DFT results

Q: What does PBEsol on HSE06 geometries give for O on C's site next to S on C's site in C (Fd-3m) (charge +1, spin 1/2, about Cs symmetry, nucleus: C with 4 C at 1.48 to 1.55 Å, 1.48 Å from the atom with the most spin, mean of 2 alike)?
A: The carbon-13 contact hyperfine coupling is -20.4 MHz, the b(¹³C) (where A∥ = a + 2b) is 1.43 MHz and the atomic spin population (Voronoi partitioning) is 0.008 electrons.